Simulation summary

Crystal  Symmetry  Case  Functional  Remark  γ_surf [J/m2]
tetragonal Ta4Ru(100) slab  I4/m, #87  10.8 Å thick film  mBEEF  doubtful: it includes the strain energy of another functional's geometry  2.78
tetragonal Sc3Pt2In(101) slab  P4/mmm, #123  6.3 Å thick film  DFT-PBEsol  -  1.60
trigonal PdNi2Au3Sn6(10-10) slab  P-3m1, #164  10.7 Å thick film  hybrid DFT (HSE06)  doubtful: it includes the strain energy of another functional's geometry  0.90
orthorhombic SrMgPd(100) slab  Pnma, #62  11.3 Å thick film  DFT-PBEsol  -  0.93
tetragonal TiVC(100) slab  I-4m2, #119  6.2 Å thick film  r²SCAN+rVV10  -  2.39
Nb4Au  C2/m  (001) surface, 16.2 Å film  hybrid DFT (HSE06)  doubtful: it includes the strain energy of another functional's geometry  2.29
monoclinic NiV2S4(010) slab  C2/m, #12  7.9 Å thick film  DFT (r2SCAN)  -  0.69
MgTaRuIr  F-43m  (110) surface, 6.6 Å film  PET-OMAD-S (machine-learned potential)  -  2.38
Au3Ag2In3  P63/mcm  (10-11) surface, 11.0 Å film  PET-MAD-S 1.6 (machine-learned potential)  -  0.79
L12 ZrPt3(111) slab  -  9.2 Å thick film  hybrid DFT (HSE06)  doubtful: it includes the strain energy of another functional's geometry  1.96
rhombohedral MgNi2In4(11-20) slab  R-3m, #166  10.7 Å thick film  hybrid DFT (HSE06)  doubtful: it includes the strain energy of another functional's geometry  0.89
MgAgCl3  P21/m  (010) surface, 13.0 Å film  HISS  doubtful: it includes the strain energy of another functional's geometry  0.23
tetragonal TaIrZn2(100) slab  I-4m2, #119  4.2 Å thick film  PET-OMat-S (machine-learned potential)  -  1.60
Ni3Ti-type TiPt3(0001) slab  -  6.7 Å thick film  optB88-vdW  doubtful: it includes the strain energy of another functional's geometry  2.04
trigonal SrCa2N2(11-20) slab  P-3m1, #164  7.9 Å thick film  mBEEF  doubtful: it includes the strain energy of another functional's geometry  1.00
C54 TiSi2(110) slab  -  4.1 Å thick film  r²SCAN+D3(BJ)  -  2.41
monoclinic CsPdBr3(010) slab  C2/m, #12  10.7 Å thick film  hybrid DFT (HSE06)  -  0.04
hexagonal Au3Ag(11-20) slab  P-6m2, #187  8.6 Å thick film  DFT (r2SCAN)  -  1.03
orthorhombic ordered Hf0.5Ti0.5Ge2(010) slab  Amm2, #38  3.7 Å thick film  DFT-PBEsol  -  1.72
TlCrOsO6  P312  (11-20) surface, 7.6 Å film  HISS  doubtful: it includes the strain energy of another functional's geometry  -0.18
tetragonal ScNb2Si2(100) slab  P4/mbm, #127  10.3 Å thick film  HISS  doubtful: it includes the strain energy of another functional's geometry  2.90
hexagonal Mo4GaGeC2(11-20) slab  P-6m2, #187  4.6 Å thick film  DFT (LDA)  doubtful: it includes the strain energy of another functional's geometry  2.55
Ga2PSb  Cm  (010) surface, 10.2 Å film  MS-B86bl  doubtful: it includes the strain energy of another functional's geometry  0.49
rhombohedral ScCu4P2(11-20) slab  R-3m, #166  7.8 Å thick film  DFT (LDA)  doubtful: it includes the strain energy of another functional's geometry  1.64
cubic Ni6Zn2C(111) slab  Fm-3m, #225  4.2 Å thick film  hybrid DFT (HSE06)  doubtful: it includes the strain energy of another functional's geometry  2.00
Ba2SrAu6  P6/mmm  (10-10) surface, 14.3 Å film  DFT-PBEsol  -  0.76
orthorhombic TiPt5(100) slab  Cmmm, #65  5.8 Å thick film  TM  doubtful: it includes the strain energy of another functional's geometry  2.68
tetragonal MoO2(110) slab  -  13.1 Å thick film  hybrid DFT (HSE06)  doubtful: it includes the strain energy of another functional's geometry  1.26
monoclinic MgBeCd2Te4(010) slab  Cm, #8  11.0 Å thick film  DFT (r2SCAN)  -  0.26
alpha-V2O5  Pmmn  (100) surface, 3.5 Å film  DFT (r2SCAN)  -  0.46
trigonal HfZr2SiC4(11-20) slab  P3m1, #156  8.6 Å thick film  PET-OMat-S (machine-learned potential)  -  1.24
ScZrIn  I4mm  (100) surface, 4.9 Å film  hybrid DFT (HSE06)  doubtful: it includes the strain energy of another functional's geometry  1.61